formula, functional, remark, reaction energy without zero-point or thermal corrections [eV], reaction Gibbs energy at 200 °C with all gaseous species at partial pressures of 1 bar [eV], reaction Gibbs energy at 300 °C with all gaseous species at partial pressures of 1 bar [eV], reaction Gibbs energy at 400 °C with all gaseous species at partial pressures of 1 bar [eV]
"reaction of 7 Al(CH3)3 with one ZrF4, both gaseous, to give solid ZrAl3 plus 4 AlF and 21 CH3 in the gas phase", rev-vdW-DF2, "this method missed its lab check, putting depositions too far uphill", 42.21, 29.49, 27.23, 25.01